DFT (r2SCAN) gives Y5Pt3 (space group P63/mcm) a R(450 nm) of 50 %, a R(550 nm) of 56 %, a R(633 nm) of 59 % and a R(650 nm) of 60 %.
DFT (r2SCAN) predicts that Fe$_2$AlB$_2$ MAB phase has a R(450 nm) of 45 %, a R(550 nm) of 45 %, a R(633 nm) of 45 % and a R(650 nm) of 46 %.
DFT (r2SCAN) gives tetragonal SrIr$_2$Ga$_2$B (space group P4/mmm) a R(450 nm) of 41 %, a R(550 nm) of 39 %, a R(633 nm) of 47 % and a R(650 nm) of 46 %.
DFT (r2SCAN) gives hexagonal Sc$_3$Ni$_2$IrSn$_3$ (space group P$\bar{6}$2m) a R(450 nm) of 44 %, a R(550 nm) of 55 %, a R(633 nm) of 52 % and a R(650 nm) of 52 %.
r²SCAN+rVV10 predicts that monoclinic Y$_6$GeSi$_2$Te$_3$ (space group C2/m) has a R(450 nm) of 33 %, a R(550 nm) of 35 %, a R(633 nm) of 39 % and a R(650 nm) of 39 %.
DFT (r2SCAN) gives SrY2Ag (space group P4mm) a R(450 nm) of 54 %, a R(550 nm) of 53 %, a R(633 nm) of 52 % and a R(650 nm) of 52 %.
DFT (r2SCAN) predicts that Hf3Ir2Zn (space group P4/mmm) has a R(450 nm) of 43 %, a R(550 nm) of 53 %, a R(633 nm) of 57 % and a R(650 nm) of 59 %.
DFT (r2SCAN) predicts that cubic MgHfIrCu (space group F$\bar{4}$3m) has a R(450 nm) of 39 %, a R(550 nm) of 40 %, a R(633 nm) of 42 % and a R(650 nm) of 44 %.
r²SCAN+rVV10 gives LaSb (space group P4/mmm) a R(450 nm) of 50 %, a R(550 nm) of 48 %, a R(633 nm) of 51 % and a R(650 nm) of 52 %.
DFT (r2SCAN) predicts that La5NiZn2 (space group Pbam) has a R(450 nm) of 54 %, a R(550 nm) of 62 %, a R(633 nm) of 60 % and a R(650 nm) of 61 %.
DFT (r2SCAN) predicts that orthorhombic Ca$_3$Co$_2$Ge$_7$ (space group Cmmm) has a R(450 nm) of 52 %, a R(550 nm) of 48 %, a R(633 nm) of 50 % and a R(650 nm) of 50 %.
DFT (r2SCAN) gives IrPd4Al5 (space group P4/mmm) a R(450 nm) of 28 %, a R(550 nm) of 43 %, a R(633 nm) of 62 % and a R(650 nm) of 66 %.
DFT (r2SCAN) gives monoclinic Ti$_2$V$_4$Al$_3$C$_3$ (space group C2/c) a R(450 nm) of 46 %, a R(550 nm) of 47 %, a R(633 nm) of 46 % and a R(650 nm) of 46 %.
DFT (r2SCAN) gives monoclinic Y$_2$RhGa$_2$ (space group C2/m) a R(450 nm) of 47 %, a R(550 nm) of 50 %, a R(633 nm) of 53 % and a R(650 nm) of 53 %.
DFT (r2SCAN) gives orthorhombic Y$_6$Au$_5$ (space group Immm) a R(450 nm) of 30 %, a R(550 nm) of 52 %, a R(633 nm) of 58 % and a R(650 nm) of 60 %.
DFT (r2SCAN) predicts that tetragonal Pd$_5$InTe (space group P4/mmm) has a R(450 nm) of 58 %, a R(550 nm) of 63 %, a R(633 nm) of 67 % and a R(650 nm) of 67 %.
DFT (r2SCAN) gives orthorhombic YMg$_6$Zn$_6$ (space group Immm) a R(450 nm) of 75 %, a R(550 nm) of 76 %, a R(633 nm) of 76 % and a R(650 nm) of 76 %.
DFT (r2SCAN) predicts that orthorhombic RbPdH$_2$ (space group Cmcm) has a R(450 nm) of 18 %, a R(550 nm) of 20 %, a R(633 nm) of 22 % and a R(650 nm) of 22 %.
r²SCAN+rVV10 gives simple hexagonal graphite (carbon) a R(450 nm) of 22 %, a R(550 nm) of 23 %, a R(633 nm) of 23 % and a R(650 nm) of 24 %.
DFT (r2SCAN) predicts that hexagonal Y$_3$CuIn$_3$Ge$_2$ (space group P$\bar{6}$2m) has a R(450 nm) of 56 %, a R(550 nm) of 51 %, a R(633 nm) of 51 % and a R(650 nm) of 52 %.
DFT (r2SCAN) predicts that cubic Zr$_4$Ru$_7$Si$_6$ (space group Im$\bar{3}$m) has a R(450 nm) of 52 %, a R(550 nm) of 59 %, a R(633 nm) of 56 % and a R(650 nm) of 55 %.
DFT (r2SCAN) predicts that orthorhombic Cu$_2$AuSi (space group Pnma) has a R(450 nm) of 54 %, a R(550 nm) of 54 %, a R(633 nm) of 54 % and a R(650 nm) of 54 %.
DFT (r2SCAN) gives Nb4SiC2As (space group P-6m2) a R(450 nm) of 48 %, a R(550 nm) of 51 %, a R(633 nm) of 56 % and a R(650 nm) of 58 %.
r²SCAN+rVV10 gives Ag3IrI2Cl6 (space group C2/m) a R(450 nm) of 17 %, a R(550 nm) of 13 %, a R(633 nm) of 8 % and a R(650 nm) of 10 %.